P-type conduction in Cd₄SeS₃ (space group Pmn2₁, #31) was studied in HSE06 with spin–orbit coupling, where its Seebeck coefficient at 300 K (doping 1e+18 per cm³) equals 534 μV/K, its Seebeck coefficient at 300 K (doping 1e+19 per cm³) equals 338 μV/K, its Seebeck coefficient at 300 K (doping 1e+20 per cm³) equals 162 μV/K and its Seebeck coefficient at 300 K (doping 1e+21 per cm³) equals 63 μV/K. Within r2SCAN+U and HSE06, CrTa₃(PO₄)₆ (space group R3, #146) is found to have a largest longitudinal e of 0.14 C/m², a largest longitudinal d of 1.2 pC/N, a largest shear d of 2.0 pC/N, a size of hydrostatic d of 0.1 pC/N, a largest longitudinal g of 14.9 mV m/N and a largest thickness coupling k2 of 0.1 %. Within DFT-r2SCAN, CdMoTeO₆ (space group P4̄2₁m, #113) (remark: signs depend on the cell's orientation) is found to have a second-harmonic coefficient (d14) of 5.64 pm/V. Within DFT-r2SCAN, AgHg₂GaS₄ (space group I4̄2m, #121) is found to have a largest shear thickness coupling k2 of 11.9 %, a largest clamped film e31f of 0.80 C/m² and a largest harvesting figure of 4.0 GPa. Within r2SCAN+rVV10, YPS₄ (space group P1̄, #2) is found to have a highest phonon frequency of 633 cm-1, a highest longitudinal phonon frequency at gamma of 633 cm-1, a mean phonon frequency of 259 cm-1, a Debye temperature of the mean phonon frequency of 498 K, a widest phonon gap of 98 cm-1 and a zero point energy of 48.2 meV/atom. Within r2SCAN+rVV10, K₂SiS₃ (space group C2/m, #12) is found to have a vibrational free energy (50 K) of 39 meV/atom, a vibrational free energy (100 K) of 34 meV/atom, a vibrational free energy (200 K) of 15 meV/atom, a vibrational free energy (298 K) of -14 meV/atom, a vibrational free energy (600 K) of -145 meV/atom and a vibrational free energy (1000 K) of -376 meV/atom. Within DFT-r2SCAN, LaY3O6 (space group C2) is found to have a vibrational free energy (50 K) of 56 meV/atom, a vibrational free energy (100 K) of 54 meV/atom, a vibrational free energy (200 K) of 45 meV/atom, a vibrational free energy (298 K) of 27 meV/atom, a vibrational free energy (600 K) of -66 meV/atom and a vibrational free energy (1000 K) of -247 meV/atom. Within DFT-r2SCAN, Zr₅Ge₃N (space group P6₃/mcm, #193) is found to have a resistivity at 300 K (a) of 93 μΩ cm and a resistivity at 300 K (c) of 40 μΩ cm.